{"compound": "LaCu₂Si₂", "space_group": "I4/mmm, No. 139", "system": "single Cu ↔ Si site swap, charge: 0", "method": "r2SCAN", "formation energy of a close antisite pair [eV]": 1.34}
{"compound": "ordered GeTe₀.₂₅Se₀.₇₅(110) surface", "space_group": "Pmn2₁, No. 31", "system": "outermost layer GeSe, subsurface Ge, from the bulk band edges", "method": "r²SCAN+rVV10", "electron affinity [eV]": 3.99}
{"compound": "Rb₂Na₃ReO₆", "space_group": "C2/m, No. 12", "system": "magnesium substituting for sodium (MgNa), 4h site at (0, 0.17, 0.5), under the most favorable growth conditions for the defect", "method": "r²SCAN with HSE06 band edges", "remark": "further charges may be stable", "formation energy in the +1 charge state with the Fermi level at the valence band maximum [eV]": -1.68, "formation energy in the 0 charge state with the Fermi level at the valence band maximum [eV]": 0.84}
{"compound": "MgTi₂O₂(PO₄)₂(101̄) surface", "space_group": "P2₁/c, No. 14", "system": "outermost layer O, subsurface O, O, a half-occupied layer of P, O, O and Ti", "method": "r2SCAN", "energy of filled surface states above the top of the valence band [eV]": 1.23, "energy separation of unfilled surface states below the conduction-band bottom [eV]": 0.21, "azimuthally averaged tensile surface stress [N/m]": 0.7}
{"compound": "SrBiSe₂F(112) surface", "space_group": "P4/nmm, No. 129", "system": "outermost layer SrSe, subsurface Bi", "method": "r²SCAN+rVV10", "E_surf [J m⁻²]": 0.54}
{"compound": "SrAgSF", "space_group": "P4/nmm", "system": "(102) surface, ending in AgF over S", "method": "r2SCAN", "energy of filled surface states above the top of the valence band [eV]": 0.50, "azimuthally averaged tensile surface stress [N/m]": 0.6}
{"compound": "EuFe₄P₁₂", "space_group": "Im3̄, No. 204", "method": "r2SCAN", "formation enthalpy [eV/atom]": -0.52}
{"compound": "PbₓV₁₋ₓO (x = 0.938)", "space_group": "P4/nmm, No. 129", "system": "chemically disordered alloy", "method": "r²SCAN+rVV10", "formation enthalpy [eV/atom]": -1.30}